Within r²SCAN+rVV10, SiH2(NHtBu)2 adsorbed on bare GaN(10-10) (undissociated, 0.55 molecules/nm²) (remark: partly dissociated, with a bond stretched by over 18%) is found to have a deformation energy of the surface of 0.99 eV, an adsorbate strain energy (distortion/interaction analysis) of 4.73 eV, an interaction energy (E_int) of the distorted fragments, adsorbate and surface of -9.54 eV and an E_ads,nl (nonlocal dispersion part of the adsorption energy) of -0.82 eV. an isolated slab with 5 metal-atom layers built from bulk ferroelectric Pca21 Hf0.5Zr0.5O2 in the (111) orientation (polar c axis, alternating Hf/Zr planes, 2 × (O → NH) per 45 Å² surface cell on each side) was studied in LDA on r²SCAN+rVV10 geometries (remark: not checked against measurements; sensitive to the arrangement of H), where its vacuum level difference between the polar faces (positive minus negative) equals -1.24 eV.